First-principles data

With HSE06 on r²SCAN geometries, we obtain for a Zn atom (neighbours O at 1.88, 1.99 and 2.38 Å; nearest metal Ga at 3.11 Å; 1.89 Å from the defect) with the most spin in its sphere at an O vacancy (charge +1; the missing O was bonded to 1 Ga and 3 Zn; nearest metals Zn at 1.9 Å, Zn at 2.0 Å, Zn at 2.1 Å, Ga at 2.1 Å and Ga at 3.2 Å) in a-GaZnO (Ga:Zn = 1:1) (remark: a learned potential made the glass; this form is never the stable one in HSE06) a net s spin on the atom (in its PAW sphere) of 0.083 electrons, a net p spin on the atom (in its PAW sphere) of 0.051 electrons and a net d spin on the atom (in its PAW sphere) of 0.003 electrons.

With r²SCAN, we obtain for polar orthorhombic (Pca21) Hf0.5Zr0.5O2 with Cr on 6.25% of the cation sites and compensating vacancies on 1.56% of the O sites (stress-free, one quasi-random Hf15Zr15Cr2O63 cell) (remark: not checked against measurements) a mean optical permittivity of 4.91.

With HSE, we obtain for Si_Hf–O_i in monoclinic hafnium oxide (space group P21/c) (charge +1, spin 1/2, about C1 symmetry, nucleus: Hf with 7 O at 2.05 to 2.21 Å, 2.98 Å from the atom with the most spin) a net spin on the atom (in its Voronoi cell) of 0.002 electrons and a net p spin on the atom (in its PAW sphere) of 0.001 electrons.

With PBEsol on r²SCAN+rVV10 geometries, we obtain for rutile TiO2 with 2 Al_Ti and 1 V_O per 8-f.u. cell (fully strained (110) epilayer on RuO2, lowest-energy configuration sampled, SG Cm, axes as in ideal rutile, a ≤ b) (remark: not checked against measurements) a mean Born effective charge of O along a of -2.58 e, a mean Born effective charge of O along b of -2.58 e and a mean Born effective charge of O along c of -2.88 e.